Computed values

compound	space group	case	method	remark	result
trigonal Ti₃SSe₅	P3m1, #156	-	r²SCAN+D3(BJ)	-	density of states within about 0.2 eV of the Fermi level 0.231 states/eV per atom
tetragonal CaZnGa₆	P4/mmm, #123	-	DFT (r2SCAN)	-	energy of formation -0.1 eV per atom
monoclinic NaHClBr	Cm, #8	(100) plane strained biaxially by +0.75%	hybrid DFT (HSE06)	-	calculated smallest direct gap 5.739 eV
Zr2TiPt	P4/mmm	-	EAM (force field)	-	elastic constant C44 65.21 GPa; Poisson's ratio (Hill average) 0.399; longitudinal speed of sound in a polycrystal 4.281 km/s; transverse speed of sound in a polycrystal 1.754 km/s; elastic Debye temperature 218.1 K
monoclinic In₂SnSe₄	C2/m, #12	-	DFT (r2SCAN)	-	mean distance from the In site to its 6 nearest neighbours 2.795 Å
hexagonal CsCdP	P6₃/mmc, #194	-	DFT (r2SCAN)	-	mean electron mass 0.08 electron masses
Si2S3O	C2	-	HSE12s	without LO-TO splitting	top optical phonon 1006 cm⁻¹
orthorhombic RhPt₃	Pmmm, #47	-	SCAN+rVV10	-	volume 14 Å³ per atom